Simulation summary

DFT (PBE) gives chalcopyrite MgSnAs2 [I-42d] a lattice constant a of 6.152 Å and a lattice constant c of 12.08 Å.

DFT (PBEsol) gives the (11-20) surface of GaAlP2 [R3m] (9.6 Å film) a surface energy of 0.95 J/m².

PET-OMAD-S (machine-learned potential) predicts that Si₂CGe [P3m1] has a volume of 15.0 Å³ per atom.

DFT (PBEsol) gives the (112̄0) face of WSiC₂ [R3m] (6.2 Å film) an ionization potential of 4.60 eV.

DFT (PBE) predicts that CoPtO₂ delafossite has a density of states within about 0.4 eV of the Fermi level of 0.276 states/eV per atom.

DFT (PBEsol) gives the (101̄0) face of CuAl [R3̄m] (4.8 Å film) a work function of 4.48 eV.

DFT (PBEsol) gives TaTi [Cmmm] a formation energy of 0.06 eV per atom.

PBE+D3 gives the (100) face of ordered Cs₀.₅Li₀.₅Br [P4/nmm] (13.1 Å film) (remark: doubtful: it includes the strain energy of another functional's geometry) a surface energy of 0.29 J/m².

r2SCAN+rVV10 gives TaTiO₄ [I4₁md] a net magnetic moment of 0.17 μB per atom.

DFT (PBE) predicts that Ag₈S₃O [F4̄3m] has a mean electron effective mass of 0.37 electron masses.

r2SCAN meta-GGA gives a 2D form of CrAsS₄ (remark: not the ground state) a largest spin moment on one atom of 2.978 μB.

r2SCAN meta-GGA predicts that carbon-site nitrogen (N_C) (site 3 of 3) in ordered Sn₀.₂Si₀.₈C [I4̄m2] (1 in 25) (remark: doubtful) has a substitution energy of -0.33 eV.

HSE06 hybrid DFT predicts that a sheet of WMoSe4 [Pmma] (4 layers) has an electron affinity of 3.86 eV.

DFT (PBEsol) predicts that the (112̄0) face of ordered In₀.₅Ga₀.₅P [P3m1] (4.0 Å film) has an electron affinity of 3.71 eV.

PET-MAD-S 1.6+D3(BJ) (machine-learned potential) predicts that Cu2GaBSe4 [I-4] has a shear modulus (Hill average) of 36.91 GPa, a Young's modulus (Hill average) of 95.43 GPa, an elastic constant C11 of 109.1 GPa, an elastic constant C12 of 60.78 GPa, an elastic constant C13 of 61.16 GPa and an elastic constant C33 of 106.1 GPa.

r2SCAN+rVV10 predicts that a neutral S-on-Sn antisite (site 1 of 2) in TiSn2S3Se3 [P3m1] (36-atom cell, from the pure elements) (remark: doubtful: it includes the strain energy of another functional's geometry) has a formation energy of 2.63 eV.

DFT (PBEsol) gives the (001) surface of ZnSnO3 [C2/m] (11.8 Å film) an ionization potential of 7.77 eV.

EAM (force field) gives Co2PtPd [Pmmm] (remark: without LO-TO splitting) a highest zone-center phonon frequency of 256 cm⁻¹.

r2SCAN meta-GGA predicts that FeKRb₂F₆ [Fm3̄m] has a largest spin moment on one atom of 4.236 μB.

DFT (PBE) gives HfZr2GeSi2N8 [Pm] (remark: doubtful) a hole mass (harmonic mean over directions) of 1.533 m_e.

DFT (PBEsol) gives the (110) face of LiGd [Pm3̄m] (5.2 Å film) a largest spin moment on one atom of 6.938 μB.

HSE06+D3(BJ) gives the (100) face of SnGeSiN₄ [P2₁/m] (14.2 Å film) (remark: doubtful: the gap is so narrow that the bands may be crossed or inverted) a computed smallest direct gap of 0.059 eV.

DFT (PBE) gives Cd₂SiO₄ [Pbam] a formation energy of -1.63 eV per atom.

PET-OMat-S (machine-learned potential) predicts that neutral antisite cadmium on the tellurium sublattice (Cd_Te) in Zn₂Cd₂Se₂TeS [P3m1] (32-atom cell, from the pure elements) has a formation energy of 2.83 eV.